DFT results

Q: What does GGA-PBEsol give for PdPt3Ge2Si2 (space group Pm, monoclinic)?
A: The crystallographic density D_x is 11.97 g/cm^3, the mean distance to the closest neighbouring atom is 2.438 Å, the a-axis length is 5.653 Å, the b is 3.626 Å, the unit cell dimension c is 6.043 Å and the lattice parameter β (conventional cell) is 90.28 deg.

Q: What does r²SCAN+D3(BJ) give for the (0001) surface of A-type Lu2O3 (space group P-3m1) (17.3 Å film)?
A: The VBM depth below vacuum is 6.92 eV.

Q: What does GGA-PBE give for a (010) slab of LaTaO4 (space group Cmc2_1, orthorhombic) (film 22.5 angstroms in thickness)?
A: The γ_surf is 0.66 J/m2.

Task: estimate the GGA-PBE result for a (010) slab of AgSe (space group C2/c, monoclinic) (film 8.2 angstroms in thickness).
Answer: DOS at the Fermi level 0.660 states/eV per atom

Q: What does r²SCAN give for a (11-20) slab of AgAuCuSn (space group P3m1, trigonal) (film 8.4 angstroms in thickness)?
A: The E_vac − E_F is 4.50 eV.

Q: What does HSE give for the (110) surface of Hg2SeTe (space group Pmc21) (7.7 Å film)?
A: The EA is 4.23 eV.

Q: What does DFT-LDA give for the neutral N vacancy in NbW2CN2 (space group P-6m2, hexagonal) (24-site supercell, all Δμ = 0 relative to the elemental phases)?
A: The formation energy is 3.90 eV.

Q: What does GGA-PBE give for the (110) surface of InN (space group F-43m) (5.4 Å film)?
A: The γ_surf is 1.30 J/m2.

Task: estimate the DFT-LDA result for a (10-10) slab of Zr3C2N (space group P6_322, hexagonal) (film 9.7 angstroms in thickness).
Answer: E_vac − E_F 3.49 eV

Task: estimate the GGA-PBE result for C incorporated on the P sublattice (next to 3 Ga and 1 In) in CuPt-type In0.5Ga0.5P (biaxially strained by +1.5% in the (0001) plane ({111} in cubic notation), substituted fraction 1/14).
Answer: substitution energy 3.54 eV

Q: What does GGA-PBE give for the (11-20) surface of In4As3Sb (space group P3m1) (6.7 Å film)?
A: The VBM depth below vacuum is 5.05 eV.

Q: What does MACE-MPA-0+D3(BJ) (machine-learned potential) give for ordered Al0.125In0.875Te0.25Se0.375S0.375 (space group P3m1, trigonal)?
A: The bulk modulus K is 26 GPa.

Q: What does GGA-PBE give for a neutral Au antisite on the Y site in B2 YAu (supercell size: 32 atoms)?
A: The D(E) averaged from about 0.4 eV below to about 0.4 eV above E_F is 0.644 states/eV per atom.

Task: estimate the HSE result for the (11-20) surface of TlAlPAs (space group P3m1) (6.2 Å film).
Answer: VBM depth below vacuum 5.57 eV

Task: estimate the rev-vdW-DF2 result for a 2D sheet of InB2N3 (space group R-3c, rhombohedral) (2L).
Answer: EA 3.20 eV

Task: estimate the PW91 result for the (110) surface of CoFe3 (space group P4/mmm) (5.9 Å film).
Answer: D(E) averaged from about 0.2 eV below to about 0.2 eV above E_F 0.855 states/eV per atom, spin polarisation in the vicinity of the Fermi level -44.93 % and max. atomic spin moment m_s 2.781 μB

Q: What does GGA-PBE give for the (11-20) surface of CoAg (space group P-6m2) (8.1 Å film) (remark: doubtful)?
A: The D(E) averaged from about 0.2 eV below to about 0.2 eV above E_F is 1.076 states/eV per atom.

Task: estimate the GGA-PBEsol result for a (100) slab of LaSi2TaO8 (space group I-4m2, tetragonal) (film 10.3 angstroms in thickness).
Answer: mean distance to the closest neighbouring atom 1.732 Å, geometric slab thickness excluding atomic radii 9.247 Å and shortest nearest-neighbor distance 1.592 Å

Task: estimate the GGA-PBE result for a (001) slab of HfO2 (space group Pbca, orthorhombic) (film 5.1 angstroms in thickness).
Answer: VBM depth below vacuum 7.27 eV

Task: estimate the rSCAN result for PbGeSi6C6Sn2 (space group Pm, monoclinic) (remark: doubtful: it includes the strain energy of another functional's geometry).
Answer: ΔH_f 0.37 eV atom⁻¹

Q: What does PBE+D3(BJ) give for a (110)-oriented film of InAs (~11 Å thick)?
A: The VBM depth below vacuum is 4.83 eV.

Task: estimate the HSE result for Sn incorporated on the Sb sublattice in a sheet of GeBiSbSe4 (sublattice concentration 1/4) (remark: doubtful).
Answer: net spin magnetic moment per cell 1 μB

Q: What does GGA-PBEsol give for the (001) surface of TiMo (space group P21/m) (10.1 Å film)?
A: The E_vac − E_F is 3.48 eV.

Task: estimate the LAK result for TiPtSSe3 (space group C2/m, monoclinic) (remark: doubtful: it includes the strain energy of another functional's geometry).
Answer: ΔH_f -0.79 eV atom⁻¹